DFT results

PBEsol gives cubic LiCd (Fd-3m) (in the LiAl lattice) a mean distance to the nearest neighbour of 2.737 Å and a mean distance from the Cd site to its 8 nearest neighbours of 2.737 Å.